Compound & Space group & System & Theory & Remark & Result \\
\hline
Ca3Al3Si2NbO14 & P321 & Pb substituting for Al, 1 in 6 & GW (G₀W₀@r2SCAN) & - & calculated gap between filled and empty levels 1.966 eV \\
TaTi (100) & #65 & 4.6 Å film & HSE12 & doubtful & density of states within about 0.2 eV of the Fermi level 0.994 states/eV per atom \\
Cd8SSeTe6 & #6 & - & DFT-r2SCAN & - & formation energy -0.59 eV per atom \\
scheelite-type scandium orthovanadate & - & Lu_V, 1 in 8 & DFT-r2SCAN & - & substitution energy 2.64 eV \\